First-principles data

Calculations on the As_{Si}-P_{Si} associate in 4H-SiC in P63mc, #186 (4H, Q = 0, Si–C bonds of 1.88–1.89 Å (4 bonds) at one Si site and 1.89–1.90 Å (4 bonds) at the other) with r2SCAN (remark: such values missed their lab check) yield an initial-state Si 2p core-level binding-energy shift relative to the perfect crystal, averaged over 2 atoms 4.0 Å from the defect center of 0.04 eV, an initial-state Si 2p core-level binding-energy shift relative to the perfect crystal, averaged over 2 atoms 4.1 Å from the defect center of 0.04 eV, a Si 2p binding energy shift relative to defect-free bulk in the initial-state approximation (single atom 4.5 Å from the defect centre) of 0.03 eV and a Si 2p binding energy shift relative to defect-free bulk in the initial-state approximation (single atom 5.5 Å from the defect centre) of -0.24 eV.